Calculated properties

At the r2SCAN+rVV10 level, the Pt(Mg) defect in ordered Mg₀.₇₅Cd₀.₂₅Te (No. 215) (alloy with an ordered atomic arrangement) shows a Bader charge of the Pt atom in charge state -1 of -0.39 e and a Bader charge of the Pt atom in charge state -2 of -0.58 e.
At the r2SCAN+rVV10//rev-vdW-DF2 level, the reaction AlH(CH3)2* → AlH(CH3)* + CH3* on Al/Ir-terminated IrAl(110) precovered with 15.6 Ir per nm² (1.02 nm² cell) (remark: the same calculation in rev-vdW-DF2 missed its lab check on clean surfaces' barriers; a bond is so stretched that an adsorbate may be little more than its pieces; a pose with a barely broken bond is lower; an adsorbed state may be short-lived; it may split as it lands; further bonds break past the saddle) shows a forward activation barrier from the adsorbed reactant of 0.40 eV.
At the PBEsol on r2SCAN geometries level, an additional nickel atom in the amorphous Al₂SiO₅ matrix (charge q = +1, E_F − E_VBM = E_g/2, mean of the per-cell minimum-energy sites) (remark: not checked against measurements; a learned potential made the glass) shows an E_sol vs. bulk Ni of 2.00 eV and a solution energy relative to an isolated Ni atom of -3.46 eV.
According to RPBE//r2SCAN+rVV10, the reaction H2O(g) → OH* + H* (dissociative adsorption; OH goes to the Ga atom and H to the P atom) at two bonded surface atoms (bare Ga and bare P) on clean GaP(110) (1.25 nm² cell) (remark: r2SCAN+rVV10 missed its lab check on barriers) has an activation energy E_a measured from the adsorbed state of 1.47 eV, an energy of the transition state with respect to the infinitely separated reactants of 0.94 eV and an E_a,rev of 1.23 eV.
According to rev-vdW-DF2, SiH3SiH2 adsorbed on Ru/Si-terminated CsCl-type RuSi(110) precovered with 3.1 PF3 per nm² (periodic surface cell of 0.97 square nanometres) (remark: an adsorbate has partly split) has a d_min(Si–Ru), adsorbate Si to surface Ru of 2.39 Å, a minimum Si-Si bond length between adsorbate and surface of 2.92 Å, a d_min(H–Ru), adsorbate H to surface Ru of 1.76 Å, a longest Si-H bond length in the adsorbate of 1.69 Å and a d(Si–Si) in the adsorbate of 2.86 Å.
At the LDA level, Pca2₁ HfO₂ with 6.25% Sc on cation sites, compensated by vacancies on 1.56% of O sites (-2% biaxially strained (001) film, disorder represented by a single Hf₃₀Sc₂O₆₃ SQS, concerted polarization flip via Pbcm as the oxygens pass between cations from one side of their plane to the other) (remark: the same calculation in r2SCAN+rVV10 missed its lab check; real films switch at far lower fields) shows an intrinsic coercive field from the maximum slope of the switching path, forward of 22.5 MV/cm and an intrinsic coercive field for backward switching, from the steepest slope of the energy path of 23.7 MV/cm.
At the r2SCAN level, an In atom (bonded to 6 O; 3.78 Å from the defect) at an O vacancy holding one H (charge -1; as H on metal; the missing O was bonded to 1 In, 1 Ga and 2 Zn; nearest metals Ga at 1.5 Å, Zn at 1.9 Å, In at 2.0 Å, Zn at 2.7 Å and Zn at 2.8 Å) in amorphous InGaZnO_x (In/Ga/Zn molar ratio 5/1/6) (remark: not checked against measurements; a learned potential made the glass; it may ionize in a larger cell; metals trap two of the electrons, and in HSE06 such forms are almost never as stable as charge +1; without the cell's charged background, about 0.2 eV higher per unit of positive charge; with the core hole its sign may differ) shows an initial-state indium 1s core-electron binding energy minus its mean value in the film without defects of -0.43 eV and a change in the atom's initial-state In 1s binding energy on introducing the defect of -0.09 eV.
According to B2GP-PLYP-D3(BJ)//ωB97X-D3(BJ), the gas-phase dissociative electron attachment e⁻ + CrCp(OH) → Cr(OH)⁻ + Cp (remark: not checked against measurements) has a thermodynamic energy threshold E_thr at 0 K of 2.69 eV.
According to harmonic transition-state theory on optB88-vdW//rev-vdW-DF2, O₃(ads) → O₂(ads) + O(ads) on MeCp-covered Rh(211) (1.7 MeCp/nm²) (periodic surface cell of 1.78 square nanometres) (remark: the same calculation in rev-vdW-DF2 missed its lab check on clean surfaces' barriers; an adsorbed state may be short-lived; it may split as it lands; the layer has a lower arrangement that the search missed; no saddle was found on the path) has a decadic logarithm of the forward rate coefficient in s⁻¹ at 200 °C of 12.2, a decadic logarithm of the forward rate coefficient in s⁻¹ at 300 °C of 12.4 and a decadic logarithm of the forward rate coefficient in s⁻¹ at 400 °C of 12.6.
At the harmonic transition-state theory on rev-vdW-DF2 level, the reaction SiCl2* → SiCl* + Cl* on Si-terminated HfSi(210) (axes b < c < a) (remark: this method missed its lab check on barriers) shows a decadic logarithm of the forward rate coefficient in s⁻¹ at 200 °C of 11.8, a decadic logarithm of the forward rate coefficient in s⁻¹ at 300 °C of 12.0, a decadic logarithm of the forward rate coefficient in s⁻¹ at 400 °C of 12.1, a base-10 logarithm of the per-site reverse rate constant in s⁻¹ at 300 °C and unit coverages of 9.3 and a log10 of the fraction of gas-phase collisions with the surface that lead to reaction at 300 °C of 0.0.
At the HSE06 level, Pd on Si's site in zinc-blende SiGe (F-43m) (an ordered alloy, charge +1, spin 1/2, about C3v symmetry, nucleus: Si with 4 Ge at 2.40 Å, 10.02 Å from the atom with the most spin, mean of 3 alike) (remark: sensitive to the k-mesh; rough, as it's sensitive to the k-mesh; the isotropic part lacks core polarization) shows a smallest-magnitude principal value of the ²⁹Si hyperfine tensor of -1.71 MHz, a ²⁹Si hyperfine parameter A_2 (principal values ordered by magnitude) of -1.79 MHz and a ²⁹Si principal hyperfine coupling constant of largest magnitude of -5.07 MHz.
According to PBEsol on HSE06 geometries, the As(N)-Mn(Ga) associate in wurtzite gallium(III) nitride (charge -1, spin 5/2, about C3v symmetry, nucleus: Ga with 3 N at 1.94 to 1.95 Å and 1 As at 2.25 Å, 3.84 Å from the atom with the most spin, mean of 3 alike) has a C_Q(⁶⁹Ga) of -3.62 MHz and a Voronoi spin population of the atom of 0.020 electrons.
At the r2SCAN+rVV10//rev-vdW-DF2 level, Hacac adsorbed on Al-terminated Ni2Al3(10-11) (Hacac: acetylacetone (enol)) (remark: the same calculation in rev-vdW-DF2 missed its lab check) shows an E_ads (negative if bound) of -3.08 eV and a formation energy relative to CH₄(g), H₂O(g) and H₂(g) of 2.94 eV.
At the optB88-vdW//rev-vdW-DF2 level, the reaction Si₂Cl₆* → 2 SiCl₃* on Co/Si-terminated CoSi(100) precovered with 3.4 PF₃ per nm² (periodic surface cell of 1.17 square nanometres) (remark: the same calculation in rev-vdW-DF2 missed its lab check on clean surfaces' barriers; the barrier may be far too high, as the path may not begin at the reactant's lowest pose; further bonds break past the saddle) shows a forward activation barrier from the adsorbed reactant of 1.98 eV, a TS energy vs. gas-phase reactant of 0.73 eV and a transition-state energy relative to that on the clean surface, both referenced to the gas phase of 2.20 eV.
At the r2SCAN+rVV10 level, a gain peak (mostly the O-H stretch of OH bonded to Hf and La) in the infrared difference spectrum (after less before, reacting groups only, field normal to the surface, 20 cm-1 line width) of the step O-HfCl3* + H2O → O-HfCl2(OH)* + HCl (earlier: HfCl4 binds at O-H and loses Cl as HCl) on hydroxylated hexagonal La2O3(0001), with 10.0 OH per nm² (1.2 nm² cell) (remark: not checked against measurements; one of several forms of this termination; the product may have lower forms) shows a ΔI_IR gained per cell (equal-height single line) of 8.0 km/mol.
According to LDA, polar orthorhombic (Pca21) HfO2 with Y on 6.25% of the cation sites, Gd on 6.25% of the cation sites and compensating vacancies on 3.12% of the O sites (stress-free, one quasi-random Hf28Y2Gd2O62 cell, uniform polarization reversal with oxygen crossing the cation planes, through Pbcm) (remark: not checked against measurements) has a ferroelectric switching barrier of 177.1 meV per formula unit, a total energy change on polarization reversal with the dopant configuration frozen of 21.1 meV per formula unit and a spontaneous polarisation along c, taken as half the switched charge of 70.3 μC/cm2.
At the rev-vdW-DF2 with HSE06 band edges level, the Agᵢ defect in zinc blende indium(III) antimonide (No. 216) (chemical potentials referenced to the elemental phases) (remark: an unsure finite-size correction; a lower state may be missing; not checked against measurements) shows an energy of defect formation with the Fermi level at the gap centre of 0.73 eV and a ground-state defect charge for E_F − E_V = E_g/2 of 1 e.
According to HSE06, Sr on Hf's site next to Sr on Hf's site in HfO2 (Pca21) (charge 0, spin 1, about C1 symmetry, nucleus: O with 1 O at 2.07 Å and 4 Hf at 2.16 to 2.27 Å, 2.07 Å from the atom with the most spin) (remark: the electron may be partly the host's own) has an isotropic part of the ¹⁷O hyperfine tensor of -39.6 MHz, a ¹⁷O dipolar hyperfine coupling T (A∥ = a_iso + 2T) of -28.0 MHz, a ¹⁷O C_Q of -5.43 MHz, a η_EFG of 0.38, a Voronoi spin population of the atom of 0.339 electrons and a local s-channel spin population (PAW-sphere projection) of 0.012 electrons.
At the r2SCAN ΔSCF on r2SCAN+rVV10 geometries level, a W atom (in Cl2OW; bonded to O and 2 Cl, and to 2 O of the surface) of reacted WOCl4 (split into Cl2OW (on Al and O) and 2 × Cl (on Al)) on Al₂O₃(0001) (α phase, clean surface) (adsorbed at a surface density of 0.73 × 10¹⁴ per cm²) (remark: its lab check passed, but had no case like this; its calibration, in a metal, may not carry over; other products may be lower; less sure, as electrons probably drifted into a level that the hole pulls down; less sure for a transition metal in a compound) shows a BE(W 4f7/2) relative to E_vac of the surface prior to adsorption (single-line experimental calibration) of 40.74 eV.
According to LAK on r2SCAN geometries, an O atom (bonded to 1 In, 1 Ga and 1 Zn; 3.67 Å from the defect) at an O vacancy holding one H (charge -1; as H on metal; the missing O was bonded to 2 In and 1 Ga; nearest metals In at 1.8 Å, In at 1.8 Å, Ga at 2.1 Å, In at 3.1 Å and Ga at 3.2 Å) in amorphous InGaZnO_x (In/Ga/Zn molar ratio 4/2/3) (remark: such values missed their lab check; a learned potential made the glass; it may ionize in a larger cell; metals trap two of the electrons, and in HSE06 such forms are almost never as stable as charge +1) has a NQCC C_Q for ¹⁷O of 3.93 MHz.
At the LAK on r2SCAN geometries level, a Ga atom (bonded to 5 O; 3.92 Å from the defect) at an O vacancy (charge 0; the missing O was bonded to 1 In and 2 Ga; nearest metals Ga at 1.5 Å, In at 1.9 Å, Ga at 2.4 Å, Ga at 3.3 Å and Ga at 3.7 Å) in amorphous InGaZnO_x (In/Ga/Zn molar ratio 2/3/1) (remark: such values missed their lab check; a learned potential made the glass) shows a ⁷¹Ga NMR quadrupolar coupling parameter C_Q of -36.4 MHz.
At the optB88-vdW//rev-vdW-DF2 level, the reaction SiH2I2* → SiH2I* + I* on Si-terminated PtSi(011) (axes b < a < c) precovered with 4.4 PF3 per nm² (1.58 nm² cell) (remark: the same calculation in rev-vdW-DF2 missed its lab check on clean surfaces' barriers; the layer has a lower arrangement that the search missed; the surface itself rearranges; the layer rearranges into a higher form than its reference, and a lower one may exist; the search may have missed a lower arrangement of the layer) shows a forward activation barrier from the adsorbed reactant of 0.61 eV.
According to HISS, Se on As's site next to a vacancy of As in zinc-blende GaAs (F-43m) (net spin 0 μB at charge +2 and 1 μB at charge +1) (remark: one charge is never the lowest (negative U); the pair isn't bound at some charges; one vibration describes it poorly; such values missed their lab check) has a Huang–Rhys factor on the q = +2 potential energy surface, starting from the q = +1 structure of 55, an effective vibrational energy ħΩ of the charge +2 state along the +2/+1 configuration coordinate of 10 meV, a Huang–Rhys factor on the q = +1 potential energy surface, starting from the q = +2 structure of 39, an effective vibrational energy ħΩ of the charge +1 state along the +2/+1 configuration coordinate of 15 meV, a FWHM at 0 K of the luminescence from electron capture by a centre of charge +2 of 0.09 eV and an emission linewidth at 0 K for hole capture by the +1 charge state of 0.14 eV.
According to HSE06, the Zr(Si)-V(Si) associate in α-quartz silicon dioxide (spin-polarized, total moment 1 μB at charge state -1 and 0 μB at charge state -2) (remark: the same atoms are lower as another defect; it has rearranged away from the named sites; such values missed their lab check) has a Franck–Condon relaxation energy in charge state -1 after a vertical transition from charge state -2 of 1.64 eV, a Huang–Rhys factor on the q = -1 potential energy surface, starting from the q = -2 structure of 44, an effective vibrational energy ħΩ of the charge -1 state along the -1/-2 configuration coordinate of 32 meV, a Franck–Condon relaxation energy in charge state -2 after a vertical transition from charge state -1 of 1.76 eV, a Huang–Rhys factor on the q = -2 potential energy surface, starting from the q = -1 structure of 42 and an effective vibrational energy ħΩ of the charge -2 state along the -1/-2 configuration coordinate of 36 meV.